Simulation summary

rutile tin(IV) oxide in P42/mnm, Au at an interstitial site (Au_i) by G0W0 from r2SCAN + r2SCAN relaxation energies (remark: a lower state may be missing; spin-orbit coupling matters here, and is left out; less sure for a partly filled d or f shell; a charge may not be stable; an unsure finite-size correction; the carriers may be the host's own; the host's gap may be too narrow; not converged with the cell's size; not checked against measurements) -> E(4+/3+) - E_VBM -0.28 eV
Al(CH3)BrCl(ads) on Al3Ti(110) with Al termination by RPBE//rev-vdW-DF2 (remark: the same calculation in rev-vdW-DF2 missed its lab check on binding energies) -> Gibbs free energy change on adsorption (harmonic) at 200 °C and 10 Pa 0.37 eV, Gibbs free energy change on adsorption (harmonic) at 300 °C and 10 Pa 0.63 eV, Gibbs free energy change on adsorption (harmonic) at 400 °C and 10 Pa 0.90 eV